Computed values

Calculations on Zn2PdO4 in Imma with hybrid DFT (HSE06) yield a calculated band gap E_g of 1.52 eV.

Calculations on half-Heusler ZrCoSb in F-43m with hybrid DFT (HSE06) yield a calculated band gap E_g of 1.58 eV.

Calculations on CoNi3Be4 in Im-3m with DFT (PBE) yield a calculated band gap E_g of 0.00 eV.

With DFT (r2SCAN), we obtain for Pd5CdAs in P4/mmm a calculated band gap E_g of 0.00 eV.

With hybrid DFT (HSE06), we obtain for BaAuF in Pnma a calculated band gap E_g of 0.95 eV.

Calculations on TlScTe2 in R-3m with DFT (PBE) yield a calculated band gap E_g of 0.08 eV.

Calculations on LuO(OH) in P-421m with hybrid DFT (HSE06) yield a calculated band gap E_g of 6.50 eV.

With DFT (PBE), we obtain for Na2PtO2 in Immm a calculated band gap E_g of 1.45 eV.

Calculations on Zr2BeSiS in P-6m2 with DFT (r2SCAN) yield a calculated band gap E_g of 0.00 eV.

Calculations on SrFe2O6 in P-31m with r²SCAN+U yield a calculated band gap E_g of 1.68 eV.

With GW (G₀W₀@r²SCAN), we obtain for Cd3SeO6 in R3 (start: r²SCAN) a calculated band gap E_g of 2.02 eV.

Calculations on Lu2O2Se in P-3m1 with hybrid DFT (HSE06) yield a calculated band gap E_g of 3.09 eV.

With hybrid DFT (HSE06), we obtain for BaCaSi2N4 in P2_1 a calculated band gap E_g of 4.14 eV.

With DD-r²SCANH with spin-orbit coupling, we obtain for La3CrN5 in I4/mcm a calculated band gap E_g of 1.25 eV.

Calculations on Li5ON in P3m1 with hybrid DFT (HSE06) yield a calculated band gap E_g of 2.99 eV.

With r²SCAN+rVV10, we obtain for CuSe2Cl in P2_1 a calculated band gap E_g of 0.96 eV. Experimentally, CuSe2Cl (P21/c) has an optical gap of 1.6 eV (single crystal, 298 K, spectral reflectance).

With hybrid DFT (HSE06), we obtain for Lu2Be2O5 in C2/c a calculated band gap E_g of 5.99 eV.

With hybrid DFT (HSE06), we obtain for Co5Se4I2 in P-4m2 a calculated band gap E_g of 1.90 eV.

Calculations on ThSiO4 in I4_1/a with hybrid DFT (HSE06) yield a calculated band gap E_g of 6.80 eV.

Calculations on Rb2KTaSe4 in C2/c with DFT (r2SCAN) yield a calculated band gap E_g of 2.56 eV.

Calculations on Rb6As2Te7 in P-1 with r²SCAN+rVV10 yield a calculated band gap E_g of 0.50 eV.

Calculations on NaCuGa2Te4 in I-4 with HSEsol yield a calculated band gap E_g of 1.48 eV.

Calculations on Li3RhO3 in P-31c with hybrid DFT (HSE06) yield a calculated band gap E_g of 3.24 eV.

With hybrid DFT (HSE06), we obtain for NiRuF6 in R-3 a calculated band gap E_g of 2.43 eV.